Calculated properties

Within DFT-HSE06, tetragonal Ni6SnTa [#123] (+2% biaxial strain in the (110) plane) (remark: without LO-TO splitting) is found to have a top optical phonon of 253 cm⁻¹. orthorhombic InO4P [#65] was studied in DFT-r2SCAN, where its energy of formation equals -1.73 eV per atom. Within DFT-PBEsol, tetragonal CrHf2In [#123] (+2.4% uniaxial strain along [100]) is found to have a density of states within about 0.2 eV of the Fermi level of 0.704 states/eV per atom, a mean Fermi velocity of 3.210 10⁵ m/s, an energy relative to the unstrained cell of 3.942 meV/atom and a uniaxial stress, positive in tension of 2.782 GPa. Within SevenNet-0 (machine-learned potential), tetragonal Cd2Cl7K3 [#139] is found to have a volume of 30.2 Å³ per atom. Within rev-vdW-DF2, tetragonal Mg5Sc3 [#139] is found to have a volume of 22.5 Å³ per atom. trigonal Ge4Si3Sn [#156] (at 1 GPa) was studied in DFT-r2SCAN, where its density of states within about 0.2 eV of the Fermi level equals 0.076 states/eV per atom. Within rev-vdW-DF2, tetragonal InNTiY2 [#123] (on the lattice of Y2HfInN) is found to have a density of states within about 0.2 eV of the Fermi level of 0.657 states/eV per atom, a spin polarisation near the Fermi level of 23.86 % and a largest spin moment on one atom of 0.779 μB. Within Tersoff (force field), trigonal GeSi2 [#164] (+0.5% biaxial strain in the (0001) plane) is found to have an energy relative to the unstrained cell of 0.661 meV/atom and a mean in-plane stress, positive in tension of 1.011 GPa.